DFT results

Q: What does r²SCAN with HSE06 band edges give for F substituting for O in rhombohedral Ti3W(PO4)6 (R3) (site 9b at 0.02 0.82 0.05, in the growth that favours it most) (remark: further charges may be stable)?
A: The formation energy with Fermi level at valence band top (charge +1) is -2.07 eV and the formation energy with Fermi level at valence band top (charge 0) is 0.76 eV.